First-principles data

hydroxylated monoclinic ZrO$_{2}$ ($\bar{1}$11) surface with a bridging OH density of 4.5 nm⁻², reaction O-H* + MoCl5 → O-MoCl4* + HCl, 1.33 nm² cell, gas at 10 Pa by transition-state theory on r2SCAN+rVV10 (remark: this method missed its lab check on sticking probabilities; a lower path may exist; includes a rearrangement of the surface; with estimated vibrations) => log10(r$_{net}$ / s⁻¹) per site at 150 °C, competing reactions neglected -1.4, log10(r$_{net}$ / s⁻¹) per site at 250 °C, competing reactions neglected 1.3, log10(r$_{net}$ / s⁻¹) per site at 350 °C, competing reactions neglected 3.1, log10(r$_{net}$ / s⁻¹) per site at 450 °C, competing reactions neglected 3.9
amorphous oxide with a metal composition of In:Ga:Zn = 2:1:2, O atom (bonded to 1 In, 1 Ga and 2 Zn; 2.85 Å from the defect) at an O vacancy holding one H (charge +1; as H on metal; the missing O was bonded to 1 In, 1 Ga and 1 Zn; nearest metals Ga at 1.6 Å, Zn at 2.0 Å, In at 2.4 Å, Zn at 3.5 Å and Zn at 3.7 Å) by LAK on r2SCAN geometries (remark: such values missed their lab check; a learned potential made the glass) => NQCC C_Q for ¹⁷O -2.89 MHz